crystal; symmetry; system; expt.; functional; remark; result
NaPt3C; P6/mmm; on the lattice of NaPt3B; -; DFT (PBE); -; density of electronic states g(E) within roughly 0.2 eV on either side of the Fermi level 0.208 states/eV per atom
In2Ga3AlAs6; Cm; -; -; DFT (PBE); -; formation enthalpy -0.32 eV/atom
NaLiTa2S6; R32; -; -; DFT (PBEsol); -; "volumetric mass density 4.904 g/cm³; average nearest-neighbor distance 2.440 Å; unit cell dimension a 6.506 Å; c-axis lattice parameter 16.19 Å; d_avg (S site to first-shell neighbours) 2.423 Å"
Ti7NbC4; R3m; +1.2% biaxial strain in the (10-10) plane; -; DFT (PBE); -; "c-axis lattice parameter 15.13 Å; volumetric mass density 4.803 g/cm³; average nearest-neighbor distance 2.108 Å; shortest Ti–neighbor distance in the first coordination shell 2.087 Å; d_max from Ti to its first coordination shell 2.130 Å; perpendicular strain ε⊥ along the (10-10) normal -0.884 %"
Sr2HfPbO6; Fm-3m; on the lattice of Sr2TiPbO6; -; r2SCAN meta-GGA; doubtful; harmonic average of the effective mass of holes over crystal directions 0.625 m_0
SnSSe; -; sheet, +1.5% uniaxial strain in its plane, at right angles to a shortest lattice vector, other dimensions held; -; DFT (PBE); -; calculated direct gap Eg,dir 1.380 eV
NaCl-type cesium chloride; -; -; "refractive index 1.531 (rock-salt, at 656 nm, high-temperature phase); CsCl (Pm-3m): electronic permittivity 2.62 (optical frequencies)"; DFT-LDA; -; "mean electronic dielectric constant ε∞ 2.644; long-wavelength index of refraction (isotropic average) 1.626; birefringence n∥ − n⊥ relative to the optic axis 0.000"
W3NbS8; P-6m2; -; -; PBE+D3(BJ); -; atomic volume 17.6 Å3/atom